Simulation summary

amorphous In-Zn-O with In:Zn = 2:1, metal atom (of those within 4 Å) whose 1s level changes most at interstitial H (charge +1)
functional: HSE06 ΔSCF on r2SCAN geometries
remark: not checked against measurements; a learned potential made the glass; some sites aren't minima in HSE06; some sites include a lasting rearrangement of the glass
1σ of the Zn 2p CLS (N = 14 sites with Zn as that atom): 0.23 eV

amorphous Ga-Zn-O with Ga:Zn = 1:1, Ga atom (with a share of the trapped electrons; neighbours O at 1.87, 1.89 and 1.96 Å; nearest metal Zn at 2.37 Å; 2.72 Å from the defect) at an O vacancy holding one H (charge -1; as H on metal; the missing O was bonded to 1 Ga and 2 Zn; nearest metals Zn at 1.5 Å, Zn at 2.1 Å, Ga at 2.7 Å, Ga at 2.9 Å and Ga at 3.4 Å)
functional: HSE06 ΔSCF on r2SCAN geometries
remark: not checked against measurements; a learned potential made the glass; metals trap two of the electrons; without the cell's charged background, about 0.2 eV higher per unit of positive charge
core-electron binding energy shift ΔCEBE of Ga 2p from the Ga mean in the defect-free film: -1.08 eV

intermediate minimum on the potential energy surface for the gas-phase ligand exchange WO(CH3)2F2 + Al(CH3)3 → WO(CH3)3F + Al(CH3)2F, singlet, with both the reactant and the product bonds
functional: ωB97X-V
sum of Hirshfeld atomic charges Σq over the fragment from reactant 1: -0.06 e

otherwise H-covered cubic SiC(001)-2×1 (3C polytype), reaction SiH2(g) → SiH2* (addition to dangling bonds; the Si atom bridges the two sites) at the two atoms of one dimer (bare Si and bare Si), 1.52 nm² simulation cell
functional: r2SCAN+rVV10
remark: this method missed its lab check on barriers; no saddle was found
activation energy from the start of the reaction path: 0.00 eV

interstitial B inside the layer in free-standing monolayer 1T-PtSe2
functional: rev-vdW-DF2
preferred charge state when the Fermi level lies at the middle of the band gap: 0.00 e

GaN:Be,Ge (25 and 25 cat%, respectively), layered hexagonal structure with the layers fixed flat, relaxed lattice parameters and positions (zero stress), one Ga24Be12Ge12N48 SQS, no configurational averaging
functional: r2SCAN+rVV10
average effective coordination number of Ga: 3.4
mean bond length at Ga sites: 1.907 Å
average effective coordination number of Be: 2.9
mean bond length at Be sites: 1.713 Å
average effective coordination number of Ge: 3.6
mean bond length at Ge sites: 1.863 Å

inward hopping of H atoms at the stepped (211) facet of Rh, H adlayer of 15.5 atoms nm⁻² (11 per cell), least tightly bound atom moving from its most stable site up to 2.15 Å deep into the most stable site between 2.15 and 4.3 Å deep, others staying on the surface, no tunneling
functional: r2SCAN+rVV10 + harmonic transition-state theory on rescaled rev-vdW-DF2 geometries and vibrations
remark: not checked against measurements; the slab may have a lower magnetic state
rate constant at 200 °C expressed as log₁₀(k/s⁻¹): 7.3
rate constant at 300 °C expressed as log₁₀(k/s⁻¹): 8.3
rate constant at 400 °C expressed as log₁₀(k/s⁻¹): 9.0

BN [#216], S_{N}-V_{N}, charge +1, spin 1/2, about Cs symmetry, nucleus: B with 3 N at 1.50 to 1.55 Å, with the most spin, mean of 2 alike
functional: r2SCAN on HSE06 geometries
remark: a lower, rearranged state exists
boron-11 quadrupole coupling constant (QCC): 1.66 MHz
Voronoi spin population of the atom: 0.254 electrons

Ni2Al3 [#164], Rh_{Ni} defect, chemical-potential range limited by precipitation of the pure elements or by vacancies forming spontaneously, without other compounds as competing phases
functional: optB86b-vdW on r2SCAN geometries
remark: not checked against measurements
solution energy of Rh under Ni-rich conditions, relative to bulk Rh: -0.43 eV
solution energy of Rh under Al-rich conditions, relative to bulk Rh: -1.97 eV

monoclinic HfO2, Nb_{Hf}-Sr_{Hf}, charge 0, spin 1/2, about C1 symmetry, nucleus: O with 1 O at 2.08 Å and 4 Hf at 2.19 to 2.46 Å, 2.08 Å from the atom with the most spin
functional: DD-PBE0 on HSE06 geometries
remark: this charge is never the stable one
isotropic hyperfine parameter a for ¹⁷O: -77.3 MHz
electron–nuclear dipolar coupling constant T for ¹⁷O (A∥ = A_iso + 2T): -69.4 MHz
electric quadrupole interaction constant eQV_zz/h of O-17: -6.43 MHz
Voronoi spin population of the atom: 0.424 electrons

SiH2I2* dissociation to SiHI2* + H* on the (111) face of Si-terminated CoSi2 carrying 1.8 PF3 per nm², periodic surface cell of 1.12 square nanometres
functional: rev-vdW-DF2
remark: this method missed its lab check on clean surfaces' barriers; the clean surface's value is doubtful
change in transition-state energy from the clean surface, with both energies relative to the gas: 0.06 eV

previously adsorbate-free (110) face of GaAs loaded with 8.9 HCl per square nanometer, in-plane supercell area: 1.35 nm2
functional: RPBE//r2SCAN+rVV10
remark: a rebuilt layer, which a real surface needn't reach; r2SCAN+rVV10 missed its lab check on level shifts
vacuum-level shift ΔE_vac from the unmodified surface, with the slab-interior potential as reference: 0.41 eV

sinoite (Si2N2O), F_{O}-F_{O}, charge -1, spin 1/2, about Cs symmetry, nucleus: F with 2 Si at 1.89 to 1.92 Å, part of the defect, 1.89 Å from the atom with the most spin
functional: r2SCAN on HSE06 geometries
remark: this charge is never the stable one
Voronoi spin population of the atom: 0.090 electrons

uncovered (110) face of molybdenum, band of the Mo-C stretch of CH3 bonded to In and Mo (one mode per cell) at the reacting site after the step InMe3 → InMe2* + Me*, slab model with a cell area of 1.1 nm²
functional: GGA-PBEsol
remark: not checked against measurements; the product may have lower forms
surface-normal component of the infrared intensity per cell: 4.3 km/mol

transition state of the gas-phase silylation Hf(N(CH3)2)3Cp + SiH4 → Hf(N(CH3)2)3(SiH3) + CpH, singlet pathway
functional: ωB97X-D3(BJ)
r(Hf–C) for the bond being broken: 2.69 Å
MBO(Hf–C) for the breaking bond: 0.91
r(H–Si) for the bond being broken: 2.16 Å
MBO(H–Si) for the breaking bond: 0.22
forming Hf–Si bond length: 2.91 Å
MBO(Hf···Si) for the bond being formed: 0.65

the aqueous oxidation of the Ge-Si bond of GeH(SiH3)2-SiH3 (a cluster model of SiGe) by peracetic acid, 3 further explicit waters, etchant at 1 mol/L, one-step oxidation
functional: ωB97M-V/SMD//B3LYP-D4
remark: this method missed its lab check
ΔG‡ relative to separated reactants for Ge-O bond formation, Si-O bond formation, Ge-Si bond breaking, O-O bond breaking and 4 H transfers, 25 °C: 107.1 kJ/mol